DFT results

## (101) surface of α-cristobalite SiO$_{2}$ with a single-silanol density of 4.9 nm⁻², N atom (in C4H12N2Sb; bonded to 2 C and Sb; one of 2 alike) of the adsorbed product of the step O-H* + Sb(NMe2)3 → O-Sb(NMe2)2* + HNMe2, surface coverage 0.61 nm⁻²
r2SCAN+rVV10 results
remark: the product may have lower forms
bond length N-C: 1.45 Å
bond length N-Sb: 2.00 Å
height above the adsorbate-free surface's top heavy atom: 2.0 Å

## bare m-HfO$_{2}$($\bar{1}$11) surface, ordered monolayer of the carboxylic acid C8H8O2 (R-COOH → RCOO* + H*, R = benzyl, H* on a surface anion), Γ = 2.29 molecules nm⁻², 1/cell
rev-vdW-DF2 results
remark: this kind of calculation missed its lab check
monolayer thickness (from the uncoated surface's top atom to the molecules', not counting H): 3.4 Å

## a-In$_{2}$O$_{3}$, In atom (bonded to 6 O; 2.86 Å from the defect) at an O vacancy holding two H (charge +2; as one H on metal and a hydroxyl; the missing O was bonded to 3 In; nearest metals In at 2.2 Å, In at 2.3 Å, In at 2.4 Å, In at 3.2 Å and In at 3.2 Å)
r²SCAN results
remark: such values missed their lab check, which had only other elements; a learned potential made the glass
quadrupole coupling C_Q of ¹¹⁵In: 196 MHz
field-gradient asymmetry η: 0.85

## P2O5-SiO2 glass with an atomic ratio Si:P of 8:1 (model composition Si$_{32}$P$_{4}$O$_{74}$), reaction P-O + H2S → P-SH + H-O of one molecule with one P-O bond, one representative bond, r = 1.56 Å, attacked atom P (neighbors O ×4), leaving atom O (neighbors P ×1, Si ×1, bond angle 153°)
r2SCAN+rVV10 results
remark: this method missed its lab check on reaction energies; the glass is a bond-switching model
free energy of reaction (each gas at 1 bar, 25 °C): 1.40 eV
free energy of reaction (each gas at 1 bar, 400 °C): 2.05 eV
free energy of reaction (each gas at 1 bar, 900 °C): 2.88 eV